Simulation summary

crystal & space group & case & method & remark & result \\
\hline
InCo & Pm-3m & - & LAK & - & electronic density of states near the Fermi level (within about 0.2 eV) 1.020 states/eV per atom; Fermi velocity averaged over the Fermi surface 3.498 10⁵ m/s; DOS spin polarization near E$_F$ -72.39 %; largest local magnetic moment (spin contribution) 1.430 μB \\
NbRuSi & P-6m2 & +3% biaxial strain in the (10-10) plane, other dimensions held & r2SCAN & - & electronic density of states near the Fermi level (within about 0.2 eV) 0.547 states/eV per atom; Fermi velocity averaged over the Fermi surface 5.155 10⁵ m/s; total energy per atom referenced to zero strain 39.61 meV per atom; average in-plane stress (σ$_{xx}$ + σ$_{yy}$)/2 (tensile > 0) 13.26 GPa \\
Pt3Mg & Pm-3m & - & HISS+SOC & doubtful & electronic density of states near the Fermi level (within about 0.2 eV) 0.605 states/eV per atom; Fermi velocity averaged over the Fermi surface 5.072 10⁵ m/s \\
B2 RuV & - & +3% biaxial strain in the (110) plane & r2SCAN+D3(BJ)-ATM & - & electronic density of states near the Fermi level (within about 0.2 eV) 1.651 states/eV per atom; Fermi velocity averaged over the Fermi surface 2.971 10⁵ m/s; total energy per atom referenced to zero strain 27.33 meV per atom; average in-plane stress (σ$_{xx}$ + σ$_{yy}$)/2 (tensile > 0) 10.14 GPa \\